{"compound": "amorphous indium gallium zinc oxide with an atomic ratio of In:Ga:Zn = 2:1:2", "system": "Zn atom (bonded to 4 O at 1.90 to 2.02 Å), pristine, quenched model 5", "method": "r²SCAN", "remark": "such values missed their lab check; a learned potential made the glass", "zinc-67 quadrupolar coupling C_Q [MHz]": 16.1, "EFG asymmetry parameter η": 0.60}
{"compound": "zinc-blende ZnS(110), with one H2S for each top Zn, a third of them split into SH and H", "system": "band of the Mo-S stretch of S bonded to Mo and Zn (one mode per cell) at the reacting site after the step S-H* + MoO2Cl2 → S-MoO2Cl* + HCl, 1.2 nm² cell", "method": "rev-vdW-DF2", "remark": "not checked against measurements; the product may have lower forms", "surface-normal component of the infrared intensity per cell [km/mol]": 23}
{"compound": "O vacancy holding one H in amorphous In-Sb oxide (In:Sb = 5:1)", "system": "H attached to In (1.74 Å) and a second In (1.88 Å), 2.67 Å from the closest O, charge state q = -1", "method": "r²SCAN", "remark": "a learned potential made the glass; this method's wavenumbers just missed their lab check", "highest harmonic vibrational frequency of H [cm^-1]": 1989, "net atomic charge of H from Bader analysis [e]": -0.42}
{"compound": "acidic Si–O hydrolysis (cluster: Si(CH3)(OH)2-OSiH3, model for: low-k SiCOH, etchant: aq. H3O⁺)", "system": "no added explicit waters, c(etchant) = 1 mol dm⁻³, via an associative pathway", "method": "r2SCAN-D4/SMD//B3LYP-D4", "remark": "this method missed its lab check; with so few waters the separated reactants lie too high, so the etchant seems too reactive", "ΔG(separated reactants → reactant complex) at 25 °C [kJ/mol]": -13.1, "free energy of the Si–O bond-forming transition state TS1 relative to the isolated reactants at 25 °C [kJ/mol]": 67.4, "ΔG(separated reactants → intermediate adduct) at 25 °C [kJ/mol]": 54.9, "Gibbs free energy of TS2 (Si–O bond cleavage) relative to the separated reactants at 25 °C [kJ/mol]": 58.0, "ΔG of the product complex vs. separated reactants (25 °C) [kJ/mol]": 18.9}
{"compound": "amorphous-phase GeSe", "system": "reaction Ge-Ge + H2 → Ge-H + H-Ge of one molecule with one Ge-Ge bond, at one 2.65 Å bond selected for low transition-state energy, attacked Ge coordinated by 2 Se and 2 Ge, leaving Ge by 2 Se and 2 Ge, its other bonds at 92°, 114° and 116° to the breaking bond", "method": "PBE0-D3(BJ) on r2SCAN+rVV10 geometries", "remark": "a learned potential made the glass", "theoretical E_g(Γ) before the molecule arrives [eV]": 1.99, "theoretical zone-center band gap of the supercell with the intact molecule next to the reaction site [eV]": 1.98, "theoretical transition-state band gap at Γ [eV]": 1.91, "theoretical zone-centre energy gap of the cell at the product geometry [eV]": 2.04}
{"compound": "the reaction Al(CH3)3* → Al(CH3)2* + CH3* on Al-terminated θ-CuAl2(001) precovered with 2.2 Me-amd per nm²", "system": "1.83 nm² cell, Me-amd: N,N'-dimethylacetamidinate", "method": "optB88-vdW//rev-vdW-DF2", "remark": "the same calculation in rev-vdW-DF2 missed its lab check on clean surfaces' barriers; the layer has a lower arrangement that the search missed; the clean surface's cell may differ in width", "transition-state destabilisation relative to the clean surface, both energies referenced to the gas (positive = less stable) [eV]": -0.07}
{"compound": "monolayer MoS2, with one top S in 16 missing", "system": "reaction TiCl4 → TiCl3* + Cl* (dissociative adsorption), periodic surface cell, 1.40 nm²", "method": "RPBE//r2SCAN+rVV10", "remark": "r2SCAN+rVV10 missed its lab check on barriers; a spin crossing wasn't calculated; its electronic state is in doubt; the saddle may be that of another motion", "reverse activation energy [eV]": 0.01}
{"compound": "ruthenium metal", "space_group": "P63/mmc", "system": "solute W on the (0001) surface, W substituting for a surface Ru atom at the foot of the close-packed A step (square microfacet), one per 8.1 Å of step, unreconstructed vicinal (01-19) surface, alternating A and B steps, mean terrace width 10.5 Å", "method": "PBEsol", "height relative to the unrelaxed step edge [Å]": -2.03, "lateral position relative to the bulk-terminated step edge (lower-terrace side positive) [Å]": 1.59, "shortest W-Ru interatomic distance [Å]": 2.56}
{"compound": "Zn4SeS3", "space_group": "P-43m", "system": "interstitial Ag (Ag_i), ordered alloy, at the chemical-potential limit that minimizes the defect formation energy, μ_Ag = 0 eV referenced to the element", "method": "r2SCAN with HSE06 band edges", "remark": "a lower state may be missing; not checked against measurements", "E_f(q = +1, E_F = E_VBM) [eV]": 0.49, "E_f(q = -1, E_F = E_VBM) [eV]": 6.22, "formation energy for E_F in the middle of the band gap [eV]": 2.01}
{"compound": "zinc telluride", "system": "interstitial H (H_i), defects of charge -1, ignoring scattering from mobile carriers", "method": "HSE06 (partly with r2SCAN force constants) + T-matrix and Boltzmann transport", "remark": "the same calculation in r2SCAN missed its lab check on dopants that give free carriers; the defect's scattering is probably a little low; rough, as an atom is too loosely held to be harmonic", "number density of defects degrading the 300 K lattice thermal conductivity by 10% [cm^-3]": 1.7e+18, "number density of defects degrading the 300 K lattice thermal conductivity by 50% [cm^-3]": 4.7e+19}
{"compound": "amorphous Al2O3 on β-Ga2O3(-201)", "system": "Ga atom (bonded to 5 O at 1.86 to 2.02 Å; 2.4 Å from the defect's centre; at the interface) at an O vacancy (charge +2; 0.8 Å into the β-Ga2O3 from the interface) in a stack", "method": "r2SCAN ΔSCF on HSE06 geometries", "remark": "atoms' shifts narrowly missed their lab check; one small model of the interface; the glass has partly ordered; includes a wider rearrangement of the stack", "Ga 2p binding energy shift with respect to the same atom without the defect [eV]": 0.83}
{"compound": "amorphous In-Ga-Zn oxide (In:Ga:Zn = 3:2:1)", "system": "O atom (bonded to 1 In, 1 Ga and 1 Zn; 2.97 Å from the defect) at an O vacancy (charge 0; the missing O was bonded to 2 In, 1 Ga and 1 Zn; nearest metals Zn at 1.5 Å, Ga at 1.7 Å, In at 2.2 Å, In at 2.7 Å and In at 3.2 Å)", "method": "r²SCAN", "remark": "not checked against measurements; a learned potential made the glass; with the core hole its sign may differ", "initial-state oxygen 1s core-electron binding energy minus its mean value in the film without defects [eV]": 0.25, "change in the atom's initial-state O 1s binding energy on introducing the defect [eV]": -0.05}